Computed values

Mo/o-Hf0.5Zr0.5O2/Mo stack in short circuit ((001)-oriented Pca2_1 film, (110)-oriented metal), 6 cation planes thick, ordered alloy, bcc Mo strained to fit the film, abrupt single-domain model, polarization counted from cubic fluorite by r2SCAN+rVV10 (remark: not checked against measurements) → mean bulk cation–anion polar displacement along the out-of-plane direction 0.29 angstrom
metal–ferroelectric–metal stack (P4mm PbTiO3 (001) film, TiN (001) electrodes, short-circuited), 16 cation planes thick, ending in TiO2 below and PbO above, rock-salt TiN strained to fit the film, abrupt single-domain model, polarized toward the top interface by r2SCAN+rVV10 (remark: not checked against measurements) → mean bulk cation–anion polar displacement along the out-of-plane direction 0.41 angstrom
a shorted capacitor of polar (Pca21) ZrO2 (001) between Ta-ended TaN(111) electrodes, 8 cation planes thick, rock-salt TaN strained to fit the film, abrupt single-domain model, polarization counted from cubic fluorite by r2SCAN+rVV10 (remark: not checked against measurements) → mean bulk cation–anion polar displacement along the out-of-plane direction 0.29 angstrom
a shorted capacitor of tetragonal (P4mm) KNbO3 (001) between Al(001) electrodes, 16 cation planes thick, ending in NbO2 below and KO above, fcc Al strained to fit the film, abrupt single-domain model, polarized toward the top interface by r2SCAN+rVV10 (remark: not checked against measurements) → mean bulk cation–anion polar displacement along the out-of-plane direction 0.14 angstrom
MFM capacitor at V = 0 (film: Pca21 Hf0.5Zr0.5O2 (111), both electrodes: MoN (0001) with N termination), 6 cation planes thick, ordered alloy, NiAs-type MoN strained to fit the film, abrupt single-domain model, polarization counted from cubic fluorite by r2SCAN+rVV10 (remark: not checked against measurements) → mean bulk cation–anion polar displacement along the out-of-plane direction 0.17 angstrom
MFM capacitor at V = 0 (film: Pca21 Hf0.5Zr0.5O2 (001), both electrodes: TaN (111) with Ta termination), 4 cation planes thick, ordered alloy, rock-salt TaN strained to fit the film, abrupt single-domain model, polarization counted from cubic fluorite by r2SCAN+rVV10 (remark: not checked against measurements) → mean bulk cation–anion polar displacement along the out-of-plane direction 0.29 angstrom
(0001)-oriented WZ AlN between two shorted SrRuO3(001) electrodes terminated by SrO planes, 8 cation planes thick, cubic perovskite SrRuO3 strained to fit the film, abrupt single-domain model by r2SCAN+rVV10 (remark: not checked against measurements) → mean bulk cation–anion polar displacement along the out-of-plane direction 0.59 angstrom
a shorted capacitor of wurtzite AlN (0001) between Pt(111) electrodes, 6 cation planes thick, fcc Pt strained to fit the film, abrupt single-domain model by r2SCAN+rVV10 (remark: not checked against measurements) → mean bulk cation–anion polar displacement along the out-of-plane direction 0.59 angstrom
NiSi2(110)/wz-AlN(0001)/NiSi2(110) stack in short circuit, 8 cation planes thick, fluorite-type NiSi2 strained to fit the film, abrupt single-domain model by r2SCAN+rVV10 (remark: not checked against measurements) → mean bulk cation–anion polar displacement along the out-of-plane direction 0.59 angstrom
ferroelectric orthorhombic (Pca2_1) Hf0.5Zr0.5O2(001) sandwiched between CoAl(110) electrodes under short-circuit conditions, 8 cation planes thick, ordered alloy, CsCl-type CoAl strained to fit the film, abrupt single-domain model, polarization counted from cubic fluorite by r2SCAN+rVV10 (remark: not checked against measurements) → mean bulk cation–anion polar displacement along the out-of-plane direction 0.29 angstrom
a shorted capacitor of wurtzite Zn0.67Mg0.33O (0001) between N-ended TiN(111) electrodes, 8 cation planes thick, ordered alloy with zigzag chains of the rarer cation, rock-salt TiN strained to fit the film, abrupt single-domain model by r2SCAN+rVV10 (remark: not checked against measurements) → mean bulk cation–anion polar displacement along the out-of-plane direction 0.61 angstrom
NbN/Al0.75Y0.25N/NbN stack in short circuit ((0001)-oriented wurtzite film, N-terminated (111) electrodes), 8 cation planes thick, ordered alloy with zigzag chains of the rarer cation, rock-salt NbN strained to fit the film, abrupt single-domain model by r2SCAN+rVV10 (remark: not checked against measurements) → mean bulk cation–anion polar displacement along the out-of-plane direction 0.57 angstrom